Computed values

AlGa<sub>3</sub>Ta<sub>4</sub> (Pmm2), uniaxially strained by +1.5% along [001], zero transverse strain by hybrid DFT (HSE06) -> DOS within ~0.2 eV of E<sub>F</sub> 0.201 states/eV per atom, energy relative to the unstrained structure 3.395 meV atom⁻¹, σ<sub>uniaxial</sub> (tensile > 0) 4.353 GPa